Calculated properties

Within r2SCAN on a learned potential's paths, O vacancy diffusion in orthorhombic lanthanum yttrium oxide (ion charge: -2, path: the easiest) is found to have an activation barrier for hopping of 0.45 eV. Within PBE0, a pair made of Sc substituting for Hf and Y substituting for Hf (Sc_Hf–Y_Hf) in polar orthorhombic hafnia in No. 29 is found to have a pair binding energy (Sc_Hf^- + Y_Hf^- ⇌ (Sc_Hf-Y_Hf)^2-, energy cost of separating the pair) of -0.13 eV. Within DFT-HSE06, the (101) ErLiO2 surface in No. 141 (top layer Li, then O, from the bulk band edges) (remark: 4f levels left out) is found to have an ionization potential of 6.61 eV. A pair made of C substituting for Al and C substituting for Al (C_Al–C_Al) in corundum (aluminum oxide) was studied in DFT-HSE06 (remark: the host may rearrange around C_Al–C_Al(0); C_Al–C_Al(0) may not be converged), where its net magnetic moment of the defect with charge 0 equals 0 μ_B. Within DFT-HSE06, Mg substituting for La (Mg_La) in Zn2La2O5 in No. 62 is found to have a charge-state transition level (0/-) referenced to the VBM of 0.02 eV and a charge-state transition level (0/-) under the CBM of 3.38 eV. The (20-1) surface of CrRh2Se4 in C2/m (ending in Se over Rh, Se and Cr) was studied in DFT-r2SCAN, where its shift of the outer Se atoms toward the vacuum, relative to the slab midplane equals -0.02 Å. CaHAsO4·H2O in No. 60 was studied in r2SCAN+rVV10, where its minimum hydrogen–oxygen bond distance d_min equals 0.97 Å, its minimum arsenic–oxygen bond distance d_min equals 1.66 Å and its minimum calcium–oxygen bond distance d_min equals 2.34 Å. An interstitial H atom (H_i) in CaGaO4B in No. 37 was studied in r2SCAN with HSE06 band edges, where its charge-state transition level (+/-) referenced to the VBM equals 4.33 eV and its charge-state transition level (+/-) under the CBM equals 1.53 eV. Mo substituting for Sb (Mo_Sb) in barium antimonate (BaSb2O6) in No. 162 was studied in DFT-HSE06, where its charge-state transition level (+/0) referenced to the VBM equals 2.77 eV and its charge-state transition level (+/0) under the CBM equals 2.06 eV. A random alloy of Hf0.952Co0.048Se2 in P-3m1 was studied in r2SCAN+rVV10, where its E_form equals -1.47 eV/atom. Be substituting for B (Be_B) in YAB (yttrium aluminum borate) in No. 155 (Wyckoff site 9e at 0.56, 0, 0.5, growth conditions giving the lowest defect formation energy) was studied in r2SCAN with HSE06 band edges (remark: further charges may be stable), where its energy of formation for net charge 0 with the electron chemical potential at the VBM equals 2.35 eV and its energy of formation for net charge -1 with the electron chemical potential at the VBM equals 4.08 eV. Within r2SCAN+U, a random alloy of Y2Mo1.25Ti0.75O7 in I41/a is found to have an average magnitude of the local Mo spin moment (atomic spheres) of 1.12 μ_B. Within r2SCAN+U, the (10-14) ilmenite-type manganese metastannate surface (top layer O, then 2 O) is found to have a calculated electronic band gap of the surface of 1.55 eV. A neutral Sr vacancy in BaSrTi2O6 in P4/mmm (Sr-rich) was studied in DFT-r2SCAN, where its E_f (unrelaxed) equals 10.56 eV and its change in total magnetic moment equals 0.0 μ_B. the (110) SnBeAg2S4 surface in No. 121 (top layer a half-occupied layer of Ag, then S, from the bulk band edges) was studied in DFT-HSE06, where its ionization potential equals 6.36 eV. the (10-1) ZnAg2SiO4 surface in No. 7 (top layer O, then Ag2ZnSi, from the bulk band edges) was studied in DFT-HSE06, where its ionization potential equals 7.19 eV.